First-principles data

Within transition-state theory on HSE06-D3(BJ)//r²SCAN+rVV10, the etch step (*CH2)SiF3 + HCl(g) → *CH3 + SiClF3(g) (HCl breaking the last Si-C back bond) on OH-terminated SiO<sub>2</sub>(101) (α-cristobalite, single silanols, 4.9 OH nm⁻²) (1.63 nm² supercell) (remark: r2SCAN+rVV10 missed its lab check on barriers) is found to have a log10 of the rate of crossing the barrier in s⁻¹ (from the gas at 1 Torr, per free site, 25 °C) of -27.0, a log10 of the rate of crossing the barrier in s⁻¹ (from the gas at 1 Torr, per free site, 250 °C) of -14.5, a log10 of the rate of crossing the barrier in s⁻¹ (from the gas at 1 Torr, per free site, 600 °C) of -7.8, a log10 of the rate constant of crossing the barrier in s⁻¹ (from the adsorbed state, 25 °C) of -24.5, a log10 of the rate constant of crossing the barrier in s⁻¹ (from the adsorbed state, 250 °C) of -9.0 and a log10 of the rate constant of crossing the barrier in s⁻¹ (from the adsorbed state, 600 °C) of -0.8.
The etch step (*Ge)GeH2Cl + H2O(g) → *GeH + GeH2Cl(OH)(g) (H2O breaking the last Ge-Ge back bond) on Ge(111) surface with each topmost Ge atom bonded to one H atom (1.25 nm² supercell) was studied in transition-state theory on r²SCAN+rVV10 (remark: this method missed its lab check on barriers), where its log10 of the rate of crossing the barrier in s⁻¹ (from the gas at 1 Torr, per free site, 25 °C) equals -21.4, its log10 of the rate of crossing the barrier in s⁻¹ (from the gas at 1 Torr, per free site, 250 °C) equals -11.4, its log10 of the rate of crossing the barrier in s⁻¹ (from the gas at 1 Torr, per free site, 600 °C) equals -6.0, its log10 of the rate constant of crossing the barrier in s⁻¹ (from the adsorbed state, 25 °C) equals -15.7 and its log10 of the rate constant of crossing the barrier in s⁻¹ (from the adsorbed state, 250 °C) equals -4.5.